First-principles data

At the HISS level, the La–vacancy complex (La_{Al}–V_{O}) in sapphire (Al2O3) (spin state with total moment 1 μB for defect charge +1 and 0 μB for defect charge 0) (remark: such values missed their lab check) shows a relaxation energy (charge +1, from the geometry of charge 0) of 1.51 eV, a Huang Rhys factor (charge +1, from the geometry of charge 0) of 27, an effective phonon energy (charge +1, along the +1/0 configuration coordinate) of 48 meV, a relaxation energy (charge 0, from the geometry of charge +1) of 1.47 eV, a Huang Rhys factor (charge 0, from the geometry of charge +1) of 26 and an effective phonon energy (charge 0, along the +1/0 configuration coordinate) of 48 meV.